Simulation summary

* Cu4Pt3 (I4/mmm): SevenNet-0 (machine-learned potential) enthalpy of formation -0.09 eV/atom
* Ga2MoTi3(110) surface (P4/mmm), slab thickness = 6.8 Å: DFT (PBEsol) surface formation energy 2.07 J/m²